Bi(0001) on Ta3N5(011) (pseudobrookite structure) was studied in r²SCAN+rVV10 (remark: this method failed its lab check), where its work of interfacial separation per unit area equals 0.46 J/m2 and its work of adhesion W_ad (at most 2γ_metal) equals 0.46 J/m2.
the monoclinic CoGe(100)/tetragonal MoO2(101) interface was studied in r²SCAN+rVV10, where its interface separation energy equals 2.06 J/m2 and its closest atomic contact across the interface equals 1.84 angstrom.
the tetragonal CuInS2(101)/cubic BaO(100) interface was studied in r²SCAN+rVV10, where its interface separation energy equals 0.55 J/m2, its closest atomic contact across the interface equals 2.03 angstrom and its interface dipole equals 1.69 eV.
the tetragonal BiOF(001)/tetragonal AlInAs2(001) [zincblende (100)] interface was studied in r²SCAN+rVV10, where its interface separation energy equals 0.45 J/m2, its closest atomic contact across the interface equals 2.31 angstrom and its interface dipole equals -0.67 eV.
Within r²SCAN+rVV10, bilayer ScAgP2S6 (remark: this method failed a lab check: work of separation) is found to have a separation work of 0.246 J/m2.
Within r²SCAN+rVV10, the anti-ThCr2Si2-type La2BiO2(103)/rhombohedral CaGa2As2(10-14) interface (remark: this method failed a lab check: work of separation) is found to have an interface separation energy of 1.33 J/m2.
the hexagonal Y5Ge3(0001)/hexagonal Ru(0001) interface was studied in r²SCAN+rVV10, where its interface separation energy equals 3.22 J/m2, its closest atomic contact across the interface equals 2.45 angstrom and its junction contact potential equals -1.75 eV.
Within r²SCAN+rVV10, Fd-3m LaRu2(111) on P-3m1 HfS2(0001) (remark: this method failed a lab check: work of separation) is found to have an interface separation energy of 1.42 J/m2.
P6/mmm TaB2(10-11) on Pmmn Cu3Al(021) was studied in r²SCAN+rVV10, where its interface separation energy equals 2.82 J/m2, its closest atomic contact across the interface equals 2.10 angstrom and its junction contact potential equals -0.31 eV.
the cubic Fe(100)/rhombohedral Ni3S2(10-11) interface was studied in r²SCAN+rVV10, where its interface separation energy equals 2.86 J/m2, its closest atomic contact across the interface equals 2.21 angstrom and its junction contact potential equals -0.87 eV.
Within r²SCAN+rVV10, I4/mcm Pt3Ge(101) on P63/mmc GaS(0001) (remark: this method failed a lab check: work of separation) is found to have an interface separation energy of 0.54 J/m2.
a two-layer VTe2 slab was studied in r²SCAN+rVV10 (remark: this method failed a lab check: work of separation), where its separation work equals 0.359 J/m2.
P-4m2 HgCdTe2(001) [zincblende (100)] on Fd-3m Ge(100) was studied in r²SCAN+rVV10, where its interface separation energy equals 0.78 J/m2, its closest atomic contact across the interface equals 2.53 angstrom and its interface dipole equals -0.20 eV.
Within r²SCAN+rVV10, the hexagonal NbN(10-11)/α-BaCu2S2(100) interface (remark: this method failed a lab check: work of separation) is found to have an interface separation energy of 3.02 J/m2.
the rhombohedral AlF3(01-12)/rhombohedral Sb2TeSe2(0001) interface was studied in r²SCAN+rVV10, where its interface separation energy equals 0.20 J/m2 and its closest atomic contact across the interface equals 3.12 angstrom.
the ε-Cu15Si4(100)/L-Mg2NF(001) interface was studied in r²SCAN+rVV10 (remark: this method failed a lab check: work of separation), where its interface separation energy equals 1.58 J/m2.
Within r²SCAN+rVV10, the CsCl-type PrHg(110)/rhombohedral RbTbSe2(10-14) interface (remark: this method failed a lab check: work of separation) is found to have an interface separation energy of 0.73 J/m2.
a film of CuPd(110) on MoB2(01−12) was studied in r²SCAN+rVV10, where its work of interfacial separation per unit area equals 3.47 J/m2, its work of adhesion W_ad (at most 2γ_metal) equals 3.47 J/m2, its wetting angle equals 39 deg and its interfacial spacing d equals 1.71 angstrom.
Within r²SCAN+rVV10, a film of Ba(110) on TaN-terminated Ta2N(−12−11) is found to have a work of interfacial separation per unit area of 1.62 J/m2, a work of adhesion W_ad (at most 2γ_metal) of 0.80 J/m2, a wetting angle of 0 deg and an interfacial spacing d of 2.83 angstrom.
the rhombohedral Bi4Se3(0001)/tetragonal HfO2(101) interface was studied in r²SCAN+rVV10 (remark: this method failed a lab check: work of separation), where its interface separation energy equals 0.37 J/m2.
the tetragonal PdHg(110)/cubic AcH2(111) interface was studied in r²SCAN+rVV10, where its interface separation energy equals 1.95 J/m2, its closest atomic contact across the interface equals 2.96 angstrom and its junction contact potential equals 2.31 eV.
the cubic BaS(100)/orthorhombic Ag2GeO3(001) interface was studied in r²SCAN+rVV10, where its interface separation energy equals 1.21 J/m2, its closest atomic contact across the interface equals 2.41 angstrom and its interface dipole equals -2.01 eV.
the cubic Si(100)/chalcopyrite MgGeP2(001) interface, coincidence cell 3 was studied in r²SCAN+rVV10, where its interface separation work (W_sep) equals 1.89 J/m2, its minimum atom–atom separation across the interface equals 2.16 angstrom and its interface dipole equals -0.34 eV.
the orthorhombic LaGaO3(100)/tetragonal BaSrTi2O6(100) [perovskite (110)] interface was studied in r²SCAN+rVV10, where its interface separation energy equals 3.03 J/m2, its closest atomic contact across the interface equals 1.92 angstrom and its interface dipole equals 0.36 eV.